Compound	Space group	Case	Method	Remark	Result
α-quartz GeO2	-	germanium vacancy paired with hydrogen at an interstitial site (V_Ge–H_i), charge -1, C1 symmetry, local vibrational mode: the highest of 5, mainly a stretch of O-H	HSE06 at r2SCAN's lattice	rough, as the stretch pulls hard on its neighbours	harmonic vibrational frequency (72-site supercell, single k-point) 2743 cm-1
AlMe2Cp(a) → AlMeCp(a) + CH3(a) over Al/Ru-terminated RuAl (110)	-	-	r2SCAN+rVV10//rev-vdW-DF2	the same calculation in rev-vdW-DF2 missed its lab check; an adsorbate's ring lies on the surface, and has nearly left its metal; no saddle was found on the path; the slab's lower magnetic state isn't used	maximum energy along the proposed reaction path, relative to the adsorbed reactant 0.08 eV
isolated P adatom on the clean (010) surface of NiSi (space group Pnma, shortest axis b)	-	-	transition-state theory on r2SCAN+rVV10	this method missed its lab check on barriers; probably depends on the cell's size; the thin slab distorts; the surface is metastable, as it has a lower form	k_hop per path along the easiest direction (T = 25 °C) 0.0054 s⁻¹; k_hop per path along the easiest direction (T = 100 °C) 5.8 s⁻¹; k_hop per path along the easiest direction (T = 250 °C) 17000 s⁻¹; k_hop per path along the easiest direction (T = 400 °C) 1.4e+06 s⁻¹
monoclinic ZrO2(-111) hydroxylated to 4.5 bridged OH groups/nm²	-	N atom (bonded to 2 C and Hf, and to Zr of the surface; one of 2 alike) of intact adsorbed HfCp(NMe2)3, coverage 0.75 per nm²	HSE06 ΔSCF on r2SCAN+rVV10 geometries	not checked against measurements; partly dissociated, with a bond stretched by over 18%; at best metastable, as a reacted form is lower; a bond of the surface opens	N 1s binding-energy shift relative to gas-phase HfCp(NMe2)3 (N bonded to 2 C and Hf), averaged over 3 atoms of this kind -0.28 eV
Al0.25Ga0.75N(0001) with an overlayer of Al2O3	-	N atom (bonded to 2 Al at 1.89 to 1.90 Å and 2 Ga at 1.96 to 1.97 Å; 3.2 Å from the defect's centre; 4.1 Å into the Al0.25Ga0.75N from the interface at the Ga face (0001) of Al0.25Ga0.75N) at an N vacancy (charge 0; spin moment 1 μB; 4.0 Å into the Al0.25Ga0.75N from the interface at the Ga face (0001) of Al0.25Ga0.75N) in a stack	HSE06 ΔSCF	atoms' shifts narrowly missed their lab check; one small model of the interface; the glass has partly ordered; the mean of any spin-split line	EB(N 1s) − ⟨EB⟩(N 1s inside defect-free Al0.25Ga0.75N) -0.30 eV
amorphous gallium-zinc oxide (2:1 Ga:Zn)	-	O atom (bonded to 3 Ga; 2.46 Å from the defect) at interstitial H (charge -1; as H on metal; nearest metals Ga at 1.5 Å, Ga at 2.6 Å, Ga at 2.8 Å, Ga at 3.1 Å and Zn at 3.1 Å)	r2SCAN meta-GGA	not checked against measurements; a learned potential made the glass; usually not the lowest form at this charge; includes a lasting rearrangement of the glass; without the cell's charged background, about 0.2 eV higher per unit of positive charge; with the core hole its sign may differ	initial-state oxygen 1s core-electron binding energy minus its mean value in the film without defects -0.16 eV; O 1s binding energy shift in the initial-state approximation, relative to the same atom without the defect 0.17 eV
amorphous In-Ga-Zn-O (In:Ga:Zn = 3:2:1)	-	O atom (bonded to 4 In; 3.15 Å from the defect) at an O vacancy holding one H (charge +1; as H on metal; the missing O was bonded to 3 In; nearest metals In at 2.0 Å, In at 2.5 Å, In at 3.2 Å, In at 3.3 Å and Ga at 3.5 Å)	HSE06 on r2SCAN geometries	such values missed their lab check; a learned potential made the glass; the sign means little, as η is near 1	¹⁷O quadrupole coupling constant (C_Q) 1.90 MHz
amorphous In-Ga-Zn-O (In:Ga:Zn = 1:4:1)	-	O atom (bonded to 1 In and 2 Ga; 3.06 Å from the defect) at an O vacancy holding two H (charge 0; as two H on metals; the missing O was bonded to 2 Ga and 1 Zn; nearest metals Ga at 1.8 Å, Ga at 2.4 Å, Zn at 2.6 Å, Ga at 3.0 Å and Ga at 3.6 Å)	r2SCAN meta-GGA	not checked against measurements; a learned potential made the glass; includes a lasting rearrangement of the glass; with the core hole its sign may differ	initial-state oxygen 1s core-electron binding energy minus its mean value in the film without defects 0.23 eV; O 1s binding energy shift in the initial-state approximation, relative to the same atom without the defect -0.02 eV
GaInO4Zn	P2/m	hafnium at the indium position paired with zinc on the gallium site (HfIn–ZnGa), Ga and Zn ordered in rows, charge +1, spin 1/2, on the In site with 6 O at a mean 2.19 Å, about Cs symmetry	PBEsol on HSE06 geometries	not a gapped ground state in this method	N↑ − N↓ summed over all Ga atoms -0.01 electrons; N↑ − N↓ summed over all Hf atoms 0.00 electrons; N↑ − N↓ summed over all In atoms 0.00 electrons; N↑ − N↓ summed over all O atoms 0.91 electrons; N↑ − N↓ summed over all Zn atoms 0.10 electrons
β-Si3N4(0001) with a mixed termination of 6.0 NH and 6.0 F per nm²	-	etch step (*N)SiF3 + CH3F(g) → *N(CH3) + SiF4(g) (CH3F breaking the last Si-N back bond; once the site has reacted with 2 HF), 1.50 nm² cell	HSE06-D3(BJ)//r2SCAN+rVV10 with a ωB97M-V cluster correction	r2SCAN+rVV10 missed its lab check on barriers	ΔE‡ relative to the adsorbed reactants 3.40 eV; ΔETS vs. isolated reactants 3.04 eV; reverse barrier from the adsorbed products 4.07 eV; overall Ea (max. rise from any state to a later one, incl. desorption) 3.40 eV
the reactant complex of the gas-phase protolysis W(CH3)6 + N2H4 → W(NH2NH)(CH3)5 + CH4	-	singlet	ωB97X-D3(BJ)	-	d(W–C) for the bond broken by the reaction 2.23 Å; Mayer bond order of the W–C bond broken in the reaction 1.04; d(H–N) for the bond broken by the reaction 1.01 Å; Mayer bond order of the H–N bond broken in the reaction 0.93; r_W–N (bond formed during the reaction) 2.31 Å; Mayer bond order (MBO) of the W–N bond created during the reaction 0.58
monoclinic HfO2	P21/c	C on O's site next to Sn on Hf's site, charge +1, spin 1/2, on the O site with 3 Hf at a mean 2.08 Å, about C1 symmetry, nucleus: Hf with 7 O at 2.04 to 2.25 Å, 3.07 Å from the atom with the most spin	r2SCAN on HSE06 geometries	this charge is never the stable one	spin-up minus spin-down electron count in the atom's Voronoi cell 0.008 electrons
TiN(111) with NH adsorbed at 100% of the lattice positions that the next N atoms would occupy	-	surface Ti atom (bonded to 5 N, and to O of the adsorbate; 1.1 Å below the adsorbate-free surface's top heavy atom; one of 3 alike) beside reacted CO2 (turned into CHNO2 (with NH from the slab, on Ti)), coverage 1.08 per nm²	r2SCAN+rVV10	an idealized termination; other products may be lower	minimum Ti–N bond length 2.02 Å; maximum bond distance r_max(Ti–N) 2.11 Å; Ti–O(ads) bond length 2.13 Å
H interstitial in amorphous In-Sn-O (In:Sn = 5:1)	-	charge -1, with H bonded to In at 1.83 Å, Sn at 1.95 Å, and 2.13 Å from the nearest O	r2SCAN meta-GGA	a learned potential made the glass; this method's wavenumbers just missed their lab check	highest harmonic wavenumber of H 1383 cm-1; Bader charge on H -0.39 e
interstitial hydrogen in amorphous indium gallium magnesium oxide (In:Ga:Mg = 1:1:1)	-	154-atom sample no. 3, Fermi level at the conduction band minimum, against ½H2	DD-PBE0	a learned potential made the glass; the activation energy is too high, to judge by measurements on In-Ga-Zn oxides	E_form,min + E_mig (long-range), charge +1 1.35 eV
a parallel bilayer of MoSi2N4 midway between AbBcBbA BcCaCcB and AbBcBbA CaAbAaC stacking	-	under a vertical pressure of 1 GPa, sites lettered from the bottom, anions in capitals	HSE06-D3(BJ) on r2SCAN+rVV10 geometries	not checked against measurements; sensitive to the layer spacing, which this method didn't relax	energy (enthalpy) relative to AbBcBbA BcCaCcB stacking 20.99 meV per unit cell
bond scission of adsorbed CH3CH that gives CH3C* and H* on rhodium (100)	-	-	harmonic transition-state theory on RPBE//rev-vdW-DF2	-	log10(kf/s⁻¹) at 200 °C 12.7; log10(kf/s⁻¹) at 300 °C 12.8; log10(kf/s⁻¹) at 400 °C 12.8; log10 kb (s⁻¹ per site, unit coverages) at 300 °C 5.2
monoclinic (P21/c) ZrO2 with Si on 3.12% of the cation sites and Ti on 3.12% of the cation sites	-	stress-free, one quasi-random Zr30SiTiO64 cell	r2SCAN+rVV10	-	ρ 5.689 g/cm³; effective phonon frequency of the polar modes 346 cm-1
ferroelectric LiNbO3	R3c	interstitial Ag, in the growth that favours it most, with chemical potentials relative to the elements of 0 eV for Ag	r2SCAN with HSE06 band edges	a lower state may be missing; the guest may have taken a host atom's site; not checked against measurements	E_f(q = +3, EF = E_VBM) -4.42 eV; E_f(q = +2, EF = E_VBM) -2.67 eV; E_f(q = +1, EF = E_VBM) -0.73 eV; defect formation energy with EF halfway between the VBM and CBM 1.78 eV
amorphous Ga-Zn oxide (Ga:Zn = 1:2)	-	O atom (bonded to 2 Ga and 1 Zn; 3.62 Å from the defect) at an O vacancy (charge 0; the missing O was bonded to 1 Ga and 3 Zn; nearest metals Ga at 1.4 Å, Zn at 2.0 Å, Zn at 2.4 Å, Zn at 2.5 Å and Ga at 3.4 Å)	HSE06 on r2SCAN geometries	such values missed their lab check; a learned potential made the glass; includes a lasting rearrangement of the glass	¹⁷O quadrupole coupling constant (C_Q) 5.23 MHz
cleavage of Ni(CH2CHCH2)2* into Ni(CH2CHCH2)(CH2CHCH)* + H* on a NiSi2(111) slab terminated by Si and pre-covered by 2.6 N(CH3)2 per nm²	-	1.15 nm² cell	harmonic transition-state theory on optB88-vdW//rev-vdW-DF2	the same calculation in rev-vdW-DF2 missed its lab check on clean surfaces' barriers; may be too fast, as any rise to the separated fragments isn't counted	log10(kf/s⁻¹) at 200 °C -0.5; log10(kf/s⁻¹) at 300 °C 1.9; log10(kf/s⁻¹) at 400 °C 3.5; log10 of the reactive sticking coefficient at 300 °C, neglecting site blocking by the layer 0.0
CoCp(CO)2 adsorbed on Si-terminated CoSi2(111) precovered with 3.4 (Cp) per nm²	-	1.49 nm² cell	optB88-vdW//rev-vdW-DF2	the same calculation in rev-vdW-DF2 missed its lab check on clean surfaces; the search may have missed a lower arrangement of the layer; it binds differently on the clean surface	ΔΔE_ads vs. clean surface (positive = weaker binding) 0.48 eV
beta-Ga2O3	C2/m	Li on Ga's site next to S on O's site, charge +1, spin 1/2, on the Ga site with 4 O at a mean 1.84 Å and the O site with 3 Ga at a mean 1.91 Å, about C1 symmetry, nucleus: O with 3 Ga at 1.84 to 1.90 Å, 3.22 Å from the atom with the most spin	HSE06 hybrid DFT	this charge is never the stable one	spin-up minus spin-down p occupation in the atom's PAW sphere 0.015 electrons
otherwise H-saturated Si(001)(2×1)	-	reaction Si4H10(g) → Si2H5* + Si2H5* (dissociative adsorption) at the two atoms of one dimer (bare Si and bare Si), 2.36 nm² cell	transition-state theory on r2SCAN+rVV10	this method missed its lab check on barriers; a lower path may exist	base-10 logarithm of the per-site rate (s⁻¹, per free site) of barrier crossing from the gas at 1 Torr and 400 °C 1.0; base-10 logarithm of the per-site rate (s⁻¹, per free site) of barrier crossing from the gas at 1 Torr and 600 °C 0.8; base-10 logarithm of the per-site rate (s⁻¹, per free site) of barrier crossing from the gas at 1 Torr and 800 °C 0.8; base-10 logarithm of the per-site rate (s⁻¹, per free site) of barrier crossing from the gas at 1 Torr and 1000 °C 0.8; log₁₀ of the first-order rate constant for reaction from the adsorbed state, in s⁻¹, at 400 °C 9.1; log₁₀ of the first-order rate constant for reaction from the adsorbed state, in s⁻¹, at 600 °C 10.1